* BaGa2SiIn in Fmm2: GGA-PBEsol lattice constant a 6.662 Å, lattice constant b 6.681 Å, lattice constant c 10.42 Å, density 6.013 g/cm³, mean distance to the nearest neighbour 2.781 Å, mean distance from Ga to its 4 nearest neighbours 2.685 Å